{"formula": "KLaHf2O6", "sg": "P4/mmm", "case": "at 6 GPa", "xc": "PBEsol", "(V − V0)/V0 [%]": -3.085}
{"formula": "MnFe₂Co₃Ni₆", "sg": "Pmm2, #25", "xc": "PBE", "magnetization M [Bohr magnetons per atom]": 1.37}
{"formula": "YInAl2N4", "sg": "P2/m", "xc": "PET-OMAD-S (machine-learned potential)", "enthalpy of formation [eV/atom]": -0.97}
{"formula": "Ag₆GaSn", "sg": "Pmm2, #25", "case": "+3% (001) biaxial strain, out-of-plane dimension fixed", "xc": "LDA", "DOS within ~0.2 eV of EF [states/eV per atom]": 0.279}